Computed values

YB3O6 [Ibam] by r²SCAN → distance to the next valence band 0.24 eV
monoclinic InPuCl4 [C2/c, no. 15] by r2SCAN+rVV10 → net magnetic moment 0.83 μB/atom
Li2Tl2NpSe4 [C2/m] by r2SCAN+rVV10 → hole mass (normal to the ab plane) 0.65 m_e, hole mass (along a) 1.1 m_e, hole mass (along b) 1.3 m_e
orthorhombic LaMg4Ga2 [Cmmm, no. 65] by r²SCAN → elastic constant (C44) 44.0 GPa, elastic constant (C55) 47.3 GPa, elastic constant (C66) 43.8 GPa
monoclinic CuCdAlS3 [Cm, no. 8] by r²SCAN → gap slope with pressure 59.0 meV/GPa, calculated gap slope with log volume -4.48 eV, calculated least direct gap slope with log volume -4.37 eV, hydrostatic bulk modulus 75.9 GPa
orthorhombic RhIr2Al8 [Immm, no. 71] by r²SCAN → interband ε2 (0.5 eV) 42, interband ε2 (0.75 eV) 35, interband ε2 (1 eV) 29, interband ε2 (1.25 eV) 25, interband ε2 (1.5 eV) 21, interband ε2 (2 eV) 15
tetragonal TaCrNi14 [P4/mmm, no. 123] by r²SCAN → net magnetic moment 0.36 μB/atom
orthorhombic NaLa(CO3)2 [Pmc2_1, no. 26] by r2SCAN with spin–orbit coupling → valence spin splitting 0.00 meV, conduction spin splitting 0.00 meV